Calculated properties

Formula	Space group	Case	Theory	Remark	Minimum stable defect charge q [e]
o-HfO<sub>2</sub>	Pca2<sub>1</sub>	(Sc<sub>Hf</sub> + Ta<sub>Hf</sub>) complex	HSE	some electrons of Sc_Hf–Ta_Hf(-8) may be the host's own; Sc_Hf–Ta_Hf(-8) may not be converged; shallow levels aren't counted	-8
β-Si3N4	P63/m	C on Si's site next to Hf on Si's site	HSE	some electrons of C_Si–Hf_Si(-4) may be the host's own; C_Si–Hf_Si(-4) may not be converged; shallow levels aren't counted	-4
corundum (Al<sub>2</sub>O<sub>3</sub>)	-	(C<sub>Al</sub> + Y<sub>Al</sub>) complex	HSE	C_Al–Y_Al(-5) can rearrange into a lower defect; C_Al–Y_Al(-5) has rearranged away from the named sites; the host may rearrange around C_Al–Y_Al(-5); C_Al–Y_Al(-5) may not be converged; shallow levels aren't counted	-5
low quartz (SiO<sub>2</sub>)	-	(C<sub>Si</sub> + Zr<sub>Si</sub>) complex	HSE	C_Si–Zr_Si(-2) has rearranged away from the named sites; the host may rearrange around C_Si–Zr_Si(-2); shallow levels aren't counted	-2
rutile TiO<sub>2</sub>	P4<sub>2</sub>/mnm	point defect Va<sub>Ti</sub>	HSE	sensitive to the host's soft mode; shallow levels aren't counted	-4
HfZrO<sub>4</sub>	Pc	(Va<sub>O</sub> + Va<sub>Zr</sub>) complex, an ordered alloy	HSE	v_O–v_Zr(-6) may not be converged; shallow levels aren't counted	-6
4H-SiC	P63mc	Al on Si's site next to a vacancy of Si	HSE	Al_Si–v_Si(-4) may not be converged; Al_Si–v_Si can rearrange into a lower defect; shallow levels aren't counted	-4
hexagonal GeO<sub>2</sub>	-	(Hf<sub>Ge</sub> + H<sub>i</sub>) complex	HSE	the host may rearrange around Hf_Ge–H_i(-1); shallow levels aren't counted	-1
monoclinic ZrO<sub>2</sub>	P2<sub>1</sub>/c	(Mg<sub>Zr</sub> + Ti<sub>Zr</sub>) complex	HSE	shallow levels aren't counted	-3
monoclinic Ga<sub>2</sub>O<sub>3</sub>	-	(In<sub>Ga</sub> + N<sub>O</sub>) complex	HSE	shallow levels aren't counted	-1
InP	-	(Be<sub>In</sub> + Zn<sub>In</sub>) complex	HSE	shallow levels aren't counted	-2
c-In<sub>2</sub>O<sub>3</sub>	-	point defect Ca<sub>In</sub>	HSE	shallow levels aren't counted	-1
InGaZnO4	P2/m	Li on Zn's site next to N on O's site, an ordered alloy	HSE	shallow levels aren't counted	-2